Mn3NiAl4 (#47)
functional: GGA-PBEsol
net magnetic moment μ: 0.59 μ_B/atom

SiGeO4 (#164)
functional: rVV10
bulk modulus B0: 82 GPa